Simulation summary

At the r2SCAN level, CNb3Sb (Cmcm) shows a resistivity–mean free path product along the worst axis of 23.0 ×10⁻¹⁶ Ω m².
At the r2SCAN level, CaRu4Si2 (Cmmm) shows a resistivity–mean free path product along the worst axis of 95.3 ×10⁻¹⁶ Ω m².
At the r2SCAN level, Sc5PS4 (Immm) shows a resistivity–mean free path product along the worst axis of 12.9 ×10⁻¹⁶ Ω m².
At the r2SCAN+rVV10 level, AuRhTe2 (R-3m) shows a resistivity–mean free path product along the worst axis of 104 ×10⁻¹⁶ Ω m².
According to r2SCAN, Ga2La5Te (I4/mcm) has a resistivity–mean free path product along the worst axis of 35.7 ×10⁻¹⁶ Ω m² and a transport spin polarization of -5 %.
According to r2SCAN, Ba2Cu15Pd2 (R-3m) has a resistivity–mean free path product along the worst axis of 21.1 ×10⁻¹⁶ Ω m².
According to r2SCAN, Sn5Sr5Zn2 (C2/m) has a resistivity–mean free path product along the worst axis of 610 ×10⁻¹⁶ Ω m².
At the r2SCAN+rVV10 level, BiPtTi (R-3m) shows a resistivity–mean free path product along the worst axis of 46.4 ×10⁻¹⁶ Ω m².
At the r2SCAN level, IrNbNiRh (Pmmm) shows a resistivity–mean free path product along the worst axis of 18.7 ×10⁻¹⁶ Ω m² and a transport spin polarization of -29 %.
According to r2SCAN, Co2Ni5Pd2 (C2/m) has a resistivity–mean free path product along the worst axis of 9.16 ×10⁻¹⁶ Ω m² and a transport spin polarization of 50 %.
According to r2SCAN, CoFeGeZn (I-4m2) has a resistivity–mean free path product along the worst axis of 28.4 ×10⁻¹⁶ Ω m².
According to r2SCAN, Ca2Cu4Si3Zn (P-4m2) has a resistivity–mean free path product along the worst axis of 14.8 ×10⁻¹⁶ Ω m².
At the r2SCAN level, IrPtZn2 (P4/mmm) shows a resistivity–mean free path product along the worst axis of 14.8 ×10⁻¹⁶ Ω m².
At the r2SCAN level, CaGeSi (P2/m) shows a resistivity–mean free path product along the worst axis of 85.1 ×10⁻¹⁶ Ω m².
At the r2SCAN level, RhSc6Zn5 (Cmmm) shows a resistivity–mean free path product along the worst axis of 20.0 ×10⁻¹⁶ Ω m².
According to r2SCAN+rVV10, Pu2Rb3Se6Th (C2/m) has a resistivity–mean free path product along the worst axis of 922 ×10⁻¹⁶ Ω m² and a transport spin polarization of 100 %.